DFT results

LAK run on Cr2Ni2C in R-3m (remark: doubtful: it includes the strain energy of another functional's geometry) finished: formation energy from the elements = 0.43 eV/atom
rVV10 run on Mn2MoS2Se4 in P3m1 finished: formation energy from the elements = -0.50 eV/atom
DFT (r2SCAN) run on Ba6Ni5O15 in R32 finished: formation energy from the elements = -2.03 eV/atom
DFT-PBEsol run on Cu2Ag in I4/mmm finished: formation energy from the elements = 0.08 eV/atom
SevenNet-l3i5 (machine-learned potential) run on MoW3Co8 in P-4m2 finished: formation energy from the elements = -0.13 eV/atom
DFT-PBEsol run on NaPbTiBiO6 in F-43m finished: formation energy from the elements = -1.73 eV/atom
rev-vdW-DF2 run on Ti2MoSe2Te4 in P3m1 finished: formation energy from the elements = -0.55 eV/atom
DFT (LDA) run on SbSe2 in P-3m1 (remark: doubtful: it includes the strain energy of another functional's geometry) finished: formation energy from the elements = -0.16 eV/atom
MACE-MPA-0 (machine-learned potential) run on Sr3ZnO4 in Pm-3m finished: formation energy from the elements = -2.36 eV/atom
hybrid DFT (HSE06) run on Ti2NiCd5 in I4/mmm finished: formation energy from the elements = 0.05 eV/atom
r2SCAN-L run on HfTiAsSb in P3m1, P3m1 atomic arrangement with 12% mixed pairs (remark: doubtful: it includes the strain energy of another functional's geometry) finished: formation energy from the elements = -0.72 eV/atom
BEEF-vdW run on MoInO4 in Cmmm finished: formation energy from the elements = -1.76 eV/atom